{"formula": "alpha-alumina", "sg": "R-3c", "case": "gallium replacing aluminum, +1 charge state, S = 1/2, symmetry close to C1", "xc": "HSE06", "net spin on all the Al atoms [electrons]": -0.02, "net spin on all the Ga atoms [electrons]": 0.00, "net spin on all the O atoms [electrons]": 1.02}